When the (101) facet of ZrNbAl6 (#123) is calculated with r2SCAN+rVV10, the surface energy σ is 2.00 J/m^2. We ran DFT-r2SCAN on the (0001) surface of Mn4Fe2Ga3 (P-3m1) and found that its surface energy σ is 1.44 J/m^2. When the (10-12) surface of Ti5Ga4 (P63/mcm) is calculated with DFT-r2SCAN, the surface energy σ is 1.78 J/m^2. We ran DFT-r2SCAN on the (12-35) surface of Ti2TaMo2 (R-3m) and found that its surface energy σ is 2.72 J/m^2. We ran DFT-r2SCAN on the (103) facet of Sr2Ca2In2N (#141) and found that its surface energy σ is 0.75 J/m^2. We ran DFT-r2SCAN on the (011) surface of Ag2GeO3 (P212121) and found that its surface energy σ is 0.66 J/m^2. We ran DFT-r2SCAN on the (12-1) surface of Mg16Cd7GeTe8Se16 (Pm) and found that its surface energy σ is 0.37 J/m^2. When the (101) facet of double perovskite strontium nickel molybdate (#87) is calculated with DFT-r2SCAN, the surface energy σ is 1.17 J/m^2. We ran DFT-r2SCAN on the (111) facet of L12 TaIr3 (#221) and found that its surface energy σ is 2.92 J/m^2. We ran DFT-r2SCAN on the (011) surface of Sr2SiTe2Se2 (P21/m) and found that its surface energy σ is 0.26 J/m^2. We ran DFT-r2SCAN on the (103) facet of Zr4Cu3 (#139) and found that its surface energy σ is 1.92 J/m^2. When the (015) facet of Pr3Pd4Ge4 (#71) is calculated with DFT-r2SCAN, the surface energy σ is 1.12 J/m^2. When the (01-1) facet of LiCrMo2O8 (#2) is calculated with r2SCAN+U, the surface energy σ is 0.48 J/m^2. We ran DFT-r2SCAN on the (210) facet of PbSn3 (#115) and found that its surface energy σ is 0.57 J/m^2. We ran DFT-r2SCAN on the (31-1) facet of Co5Pt2 (#12) and found that its surface energy σ is 1.92 J/m^2. When the (100) surface of Zn8TeSe7 (F-43m) is calculated with DFT-r2SCAN, the surface energy σ is 0.55 J/m^2. We ran r2SCAN+rVV10 on the (113) facet of Ba2YInTe5 (#36) (remark: may be polar) and found that its surface energy σ is 0.54 J/m^2. We ran DFT-PBEsol on the (110) facet of pyrite-type rhodium ditelluride and found that its surface energy σ is 0.71 J/m^2. When the (-1101) surface of Y7ScCr8Te8O48 (P-1) is calculated with r2SCAN+U (remark: may be polar), the surface energy σ is 1.33 J/m^2. When the (10-2) facet of Pr3Re2O9 (#2) is calculated with DFT-r2SCAN, the surface energy σ is 1.01 J/m^2. When the (100) facet of Sr3GaAlP4 (#5) is calculated with r2SCAN+rVV10, the surface energy σ is 0.80 J/m^2. We ran r2SCAN+rVV10 on the (010) surface of Y3ReC3 (Cmcm) and found that its surface energy σ is 1.48 J/m^2. We ran DFT-r2SCAN on the (10-13) surface of Ti2IrGa3 (P63/mmc) and found that its surface energy σ is 1.75 J/m^2. When the (10-1) surface of BaGa2As2 (P21/c) is calculated with DFT-r2SCAN, the surface energy σ is 0.49 J/m^2. We ran r2SCAN+rVV10 on the (010) facet of zirconium pentatelluride (ZrTe5) (#63) and found that its surface energy σ is 0.14 J/m^2. We ran DFT-r2SCAN on the (310) surface of Ag3HfTe4 (P-43m) and found that its surface energy σ is 0.35 J/m^2. When the (001) facet of Ag2PbHgTe3S (#8) is calculated with r2SCAN+rVV10, the surface energy σ is 0.34 J/m^2. When the (10-14) facet of Pt3B2 (#167) is calculated with DFT-r2SCAN, the surface energy σ is 1.54 J/m^2. We ran DFT-r2SCAN on the (010) facet of LiBi3Si2O9 (#14) and found that its surface energy σ is 0.49 J/m^2. When the (331) facet of Pb2Lu2O7 (#227) is calculated with DFT-r2SCAN (remark: may be polar), the surface energy σ is 1.03 J/m^2. We ran r2SCAN+rVV10 on the (210) facet of Rb3GeTe3 (#15) and found that its surface energy σ is 0.33 J/m^2. When the (010) facet of InAsSe (#63) is calculated with r2SCAN+rVV10 (remark: perhaps lowered by a distortion), the surface energy σ is 0.16 J/m^2.